Computed values

Formula; Symmetry; Functional; Unscreened free-carrier plasma energy ħω_p [eV]; Minimum Drude plasma frequency over polarization directions [eV]; Lowest plasmon energy ħω_pl [eV]; Plasmonic figure of merit −ε′/ε″ at 633 nm; Absorptance averaged over the solar spectrum in the opaque limit [%]; T_lum (film thickness 10 nm) [%]
Ca2Au4Zn3; Cmce; r²SCAN; 4.39; 3.53; 8.69; 1.2; 25; 30